Calculated properties

Calculations on alumotantite (aluminum orthotantalate) with r2SCAN+rVV10 yield an energy of formation of -3.26 eV per atom.
Calculations on Bi2SbSe3 (P-3m1) with r2SCAN+rVV10 yield an energy of formation of -0.36 eV per atom.
With DFT (r2SCAN), we obtain for ilmenite-type ZnMnO3 an energy of formation of -1.89 eV per atom.
With r2SCAN+rVV10, we obtain for NaCaBr3 (R-3, no. 148) an energy of formation of -2.09 eV per atom.